Computed values

According to rev-vdW-DF2//r2SCAN+rVV10, the etch step (*O)SiF3 + HF(g) → *OH + SiF4(g) (HF breaking the last Si-O back bond; once the site has reacted with 2 HF) on F-terminated α-cristobalite SiO2(101) (4.9 F nm⁻²) (periodic slab with a lateral area of 1.63 nm²) (remark: not checked against measurements) has an E_ads of the reactant (negative if bound) of -0.32 eV, an energy of reaction for infinitely separated reactants and products of -0.13 eV, an overall reaction energy at the best site identified (reactants and products both separated) of -0.21 eV, a reaction energy from separated reactants to adsorbed products of -0.41 eV and a desorption energy of the gas-phase product of 0.28 eV.
At the rev-vdW-DF2//r2SCAN+rVV10 level, the reaction O-H* + HfCl4 → O-HfCl3* + HCl (first ligand exchange) on Si(100)-(2×1) with OH-Si-Si-H dimers, all oriented the same way along the row (1.18 nm² slab cell) (remark: not checked against measurements) shows a reactant adsorption energy (negative if bound) of -1.03 eV, an E_rxn (separated products vs. separated reactants) of -0.42 eV, a reaction energy from separated reactants to adsorbed products, before desorption of -0.63 eV and an E_des of the gaseous product of 0.21 eV.
According to HSE06-D3(BJ)//r2SCAN+rVV10, the reaction N-H* + SiMe(NMe2)3 → N-SiMe(NMe2)2* + HNMe2 (first ligand exchange) on β-Si3N4(0001) substrate with reactive-site densities of 6.0 NH2/nm² and 6.0 NH/nm² (1.50 nm² slab cell) (remark: not checked against measurements) has a reactant adsorption energy (negative if bound) of -0.71 eV, an E_rxn (separated products vs. separated reactants) of -0.52 eV, a reaction energy from separated reactants to adsorbed products, before desorption of -0.88 eV and an E_des of the gaseous product of 0.36 eV.
At the RPBE//r2SCAN+rVV10 level, the ligand transfer F* + SiCl4 → Cl* + SiFCl3, which hands Cl to a top Ca atom (originally bonded to 7 F) on (111)-oriented CaF2 surface (lateral cell area of 1.52 nm²) (remark: not checked against measurements) shows a reactant adsorption energy before reaction (negative means binding) of 0.70 eV, a reaction energy at infinite separation of both reactants and products of -0.45 eV, a reaction energy from the separated reactants to the adsorbed products, before desorption of -0.13 eV and a desorption energy (E_des) of the gas-phase product of -0.32 eV.
At the HSE06-D3(BJ)//r2SCAN+rVV10 level, the reaction AsH3(g) → AsH2* + H* (dissociative adsorption) at the two atoms of one dimer (bare Ge and bare Ge) on clean Si(001)-2×1 with its top two layers of Ge (2.36 nm² slab cell) (remark: not checked against measurements) shows a reactant adsorption energy (negative if bound) of -1.01 eV and a reaction energy relative to the separated reactants of -1.83 eV.
According to r2SCAN+rVV10, the reaction O-Hf(OMe)3* + H2O → O-Hf(OH)(OMe)2* + MeOH (co-reactant's ligand exchange; following O-H* + Hf(OMe)4 → O-Hf(OMe)3* + MeOH; the grafted Hf is bonded to two O of the surface) on hydroxylated monoclinic HfO2(-111), with 2.3 terminal OH and 2.3 bridging OH per nm² (1.31 nm² cell) (remark: not checked against measurements) has a reactant adsorption energy (negative if bound) of -1.35 eV, an E_rxn (separated products vs. separated reactants) of 0.14 eV, a reaction energy from separated reactants to adsorbed products, before desorption of -0.57 eV and an E_des of the gaseous product of 0.71 eV.
At the HSE06-D3(BJ)//r2SCAN+rVV10 level, the reaction N2H4(g) + H* → N2H3* + H2(g) (exchange with a surface group; the molecule's H atom bonds to the surface group's H atom, and the rest of the molecule stays on the surface) at a surface Ga atom on otherwise adsorbate-free GaN(10-10) surface (1.32 nm² slab cell) (remark: not checked against measurements) shows a reactant adsorption energy (negative if bound) of -2.13 eV, an E_rxn (separated products vs. separated reactants) of -1.11 eV, a reaction energy from separated reactants to adsorbed products, before desorption of -1.28 eV and an E_des of the gaseous product of 0.18 eV.
At the rev-vdW-DF2//r2SCAN+rVV10 level, the etch step (*Ge)3GeF + HCl(g) → (*Ge)2GeClF + *GeH (HCl breaking the Ge-Ge back bond) on (111)-oriented germanium in which every top surface atom carries one H atom (periodic slab with a lateral area of 1.25 nm²) (remark: not checked against measurements) shows an E_ads of the reactant (negative if bound) of -0.31 eV and a reaction energy from separated reactants to product of 0.20 eV.